Simulation summary

compound; space group; method; result
Ti2Pb2C; P63/mmc; DFT (PBE); magnetization M 0.0 μ_B/atom
Nb2O2BrF5; P1; HSE06 hybrid DFT; theoretical VBM–CBM gap 3.0 eV
ordered K1.5Li1.5P; R-3m; r²SCAN+rVV10; mean atomic volume 26 Å^3/atom
UAsTe; P4/nmm; r²SCAN+rVV10; "modulus of elasticity in shear 43 GPa; Young's modulus 107 GPa"
AlAsO3; P21/c; r²SCAN+rVV10; E_f -2.3 eV atom⁻¹
FeZrI3Cl3; R3; r²SCAN+rVV10; "ρ 4.16 g/cm³; energy of cohesion 3.65 eV atom⁻¹"
LuNiC2; P4/nmm; r2SCAN meta-GGA; E_f -0.3 eV atom⁻¹
LiVCoGe; F-43m; DFT (PBE); E_f -0.2 eV atom⁻¹
U2TeSe2; Pnma; r²SCAN+rVV10; E_f -1.5 eV atom⁻¹
SrLaCrO4; I4mm; r2SCAN meta-GGA; theoretical minimum direct band gap 2.30 eV
BaAl2TeSe3; C2; HSEsol; mean atomic volume 30 Å^3/atom
V2O3; C2/m; r²SCAN+U; magnetization M 0.0 μ_B/atom
LiBeP; P4/nmm; r²SCAN+rVV10; theoretical VBM–CBM gap 1.5 eV
Li2BaSi2O6; P2_1; r2SCAN meta-GGA; mean atomic volume 13 Å^3/atom
As2TeSe2; C2; rev-vdW-DF2; mean atomic volume 27 Å^3/atom
La4Gd2Pb2C; I4/mmm; r²SCAN+rVV10; mean atomic volume 29 Å^3/atom